First-principles data

Compound  Space group  System  Method  Remark  Result
La2TeO6  R-3  -  DFT-PBEsol  -  reciprocal of the direction-averaged inverse hole effective mass 1.843 mₑ
Y2Sc2GaN5 (yttrium scandium gallium nitride)  #160  -  DFT-PBEsol  -  enthalpy of formation -1.55 eV atom⁻¹
GeBi2Te4  -  sheet  HSE03  doubtful  ionization energy 4.75 eV
AgGaSeTe  Cc  -  MACE-MPA-0 (machine-learned potential)  -  volume 28.7 Å3/atom